r2SCAN+SOC gives α-arsenic telluride (remark: The undoped crystal's own electrons and holes change the coefficient by 10 μV/K or more up to 10¹⁹ per cm³ at 600 K and up to 10²⁰ at 900 K, and the second set's often at heavier doping and lower temperature too. Those values, of which some even have their sign reversed, hang on the gap, and on giving electrons and holes the same relaxation time. r2SCAN usually makes a gap too narrow. HSE06 gives these bands a gap of 0.58 eV) an undoped electrical conductivity over relaxation time along the best-conducting direction at 300 K of 0.0022 ×10¹⁸ per Ω m s, an undoped electrical conductivity over relaxation time along the best-conducting direction at 600 K of 0.31 ×10¹⁸ per Ω m s, an undoped electrical conductivity over relaxation time along the best-conducting direction at 900 K of 2.1 ×10¹⁸ per Ω m s, an undoped electrical conductivity over relaxation time along the second principal axis at 300 K of 0.0010 ×10¹⁸ per Ω m s, an undoped electrical conductivity over relaxation time along the second principal axis at 600 K of 0.14 ×10¹⁸ per Ω m s and an undoped electrical conductivity over relaxation time along the second principal axis at 900 K of 1.0 ×10¹⁸ per Ω m s. r2SCAN+SOC gives Cu2SnTe3 (space group Imm2) (remark: The undoped crystal's own electrons and holes change the coefficient by 10 μV/K or more up to 10²⁰ per cm³ at 300 K, up to 10²⁰ at 600 K and up to 10²¹ at 900 K, and the second set's often at heavier doping and lower temperature too. Those values, of which some even have their sign reversed, hang on the overlap, and on giving electrons and holes the same relaxation time. r2SCAN can close a real gap. HSE06 gives these bands no gap) a 300 K conductivity-to-relaxation-time ratio (undoped) of 18 ×10¹⁸ per Ω m s, a 600 K conductivity-to-relaxation-time ratio (undoped) of 20 ×10¹⁸ per Ω m s and a 900 K conductivity-to-relaxation-time ratio (undoped) of 24 ×10¹⁸ per Ω m s. HSE06+SOC predicts that HfTi2Ni2Pd2As4 (space group #6) has an undoped electrical conductivity over relaxation time along the best-conducting direction at 300 K of 23 ×10¹⁸ per Ω m s, an undoped electrical conductivity over relaxation time along the best-conducting direction at 600 K of 27 ×10¹⁸ per Ω m s, an undoped electrical conductivity over relaxation time along the best-conducting direction at 900 K of 33 ×10¹⁸ per Ω m s, an undoped electrical conductivity over relaxation time along the second principal axis at 300 K of 12 ×10¹⁸ per Ω m s, an undoped electrical conductivity over relaxation time along the second principal axis at 600 K of 15 ×10¹⁸ per Ω m s and an undoped electrical conductivity over relaxation time along the second principal axis at 900 K of 19 ×10¹⁸ per Ω m s. HSE06+SOC gives PdPt3Se8 (space group #166) a 300 K conductivity-to-relaxation-time ratio (undoped) of 0.90 ×10¹⁸ per Ω m s, a 600 K conductivity-to-relaxation-time ratio (undoped) of 3.7 ×10¹⁸ per Ω m s and a 900 K conductivity-to-relaxation-time ratio (undoped) of 7.4 ×10¹⁸ per Ω m s. r2SCAN+SOC gives CrB-type VB (space group Cmcm) (remark: The undoped crystal's own electrons and holes change the coefficient by 10 μV/K or more up to 10²¹ per cm³ at 300 K, up to 10²¹ at 600 K and up to 10²¹ at 900 K, and the second set's often at heavier doping and lower temperature too. Those values, of which some even have their sign reversed, hang on the overlap, and on giving electrons and holes the same relaxation time. r2SCAN can close a real gap. HSE06 gives these bands no gap) a 300 K conductivity-to-relaxation-time ratio (undoped) of 340 ×10¹⁸ per Ω m s, a 600 K conductivity-to-relaxation-time ratio (undoped) of 330 ×10¹⁸ per Ω m s and a 900 K conductivity-to-relaxation-time ratio (undoped) of 330 ×10¹⁸ per Ω m s. HSE06+SOC gives Nb2PdS6 (space group #12) an undoped electrical conductivity over relaxation time along the best-conducting direction at 300 K of 11 ×10¹⁸ per Ω m s, an undoped electrical conductivity over relaxation time along the best-conducting direction at 600 K of 28 ×10¹⁸ per Ω m s, an undoped electrical conductivity over relaxation time along the best-conducting direction at 900 K of 46 ×10¹⁸ per Ω m s, an undoped electrical conductivity over relaxation time along the second principal axis at 300 K of 1.5 ×10¹⁸ per Ω m s, an undoped electrical conductivity over relaxation time along the second principal axis at 600 K of 3.8 ×10¹⁸ per Ω m s and an undoped electrical conductivity over relaxation time along the second principal axis at 900 K of 6.2 ×10¹⁸ per Ω m s. HSE06+SOC predicts that RhAsTe (space group #198) has a 600 K conductivity-to-relaxation-time ratio (undoped) of 0.0019 ×10¹⁸ per Ω m s and a 900 K conductivity-to-relaxation-time ratio (undoped) of 0.077 ×10¹⁸ per Ω m s. r2SCAN+SOC gives Cs2Se3 (space group Cmc21) (remark: The undoped crystal's own electrons and holes change the coefficient by 10 μV/K or more up to 10¹⁹ per cm³ at 900 K, and the second set's often at heavier doping and lower temperature too. Those values, of which some even have their sign reversed, hang on the gap, and on giving electrons and holes the same relaxation time. r2SCAN usually makes a gap too narrow. HSE06 gives these bands a gap of 1.63 eV) a 600 K conductivity-to-relaxation-time ratio (undoped) of 0.00059 ×10¹⁸ per Ω m s and a 900 K conductivity-to-relaxation-time ratio (undoped) of 0.028 ×10¹⁸ per Ω m s.